First-principles data

crystal	symmetry	method	remark	formation energy [eV per atom]	measured
IrBaO₃	#15	HSE	-	-1.57	-
Al₂BP₂As	#119	PET-OMAD-S+D3(BJ) (machine-learned potential)	-	-0.20	-
Co₃MoTi₂Si₃	#38	GGA-PBEsol	-	-0.75	-
Ti₂PbO₅	#59	r²SCAN	-	-2.81	-
Sr₂SiO₄	#70	mBEEF	-	-3.30	Sr2SiO4 (phase not stated): formation enthalpy = -2304.5 kJ/mol (298 K)
AlGa₂Ni₃	#164	SevenNet-0 (machine-learned potential)	-	-0.48	-
Ga₂HgTe₂Se₂	#1	GGA-PBEsol	-	-0.38	-
AlAuSeS	#8	SG4	-	-0.56	-
NiAs-type SnIr	-	PBEsol+SOC	doubtful: it includes the strain energy of another functional's geometry	-0.24	-
Ta₂SrBa₃O₉	#164	LDA	doubtful: it includes the strain energy of another functional's geometry	-3.34	-
Pt₄Co	#87	r²SCAN	doubtful: it includes the strain energy of another functional's geometry	-0.07	-
InNiY₂	#123	GGA-PBEsol	-	-0.46	-
ZrAuAgK₂Te₄	#21	GGA-PBEsol	-	-0.73	-
VRu3	P63/mmc	GGA-PBEsol	-	-0.11	-
LiAgSb2O4	Pm	PBEsol+D3(BJ)	doubtful: it includes the strain energy of another functional's geometry	-1.22	-
ZrW2MoSe3S5	Pm	r2SCAN+D3(BJ)	-	-0.96	-
Co₁₀FeMn₃	#6	HSE	doubtful: it includes the strain energy of another functional's geometry	0.22	-
Ga₂Al₄Zn₂Fe	#38	r²SCAN	-	0.02	-
ZnCaO₂	#62	r²SCAN	-	-2.39	-
Au2Ag7Ga2	C2/m	r²SCAN	-	-0.02	-
Ti2VNb2Cr2	C2/m	mBEEF	doubtful: it includes the strain energy of another functional's geometry	0.18	-
Ba₂CaLa₃Ge₃Sn₃	#5	SevenNet-0 (machine-learned potential)	-	-0.71	-
Ni₂PtPdSi₂	#11	r²SCAN	-	-0.66	-
Sb3Te2Se2	C2/m	GGA-PBEsol	-	-0.13	-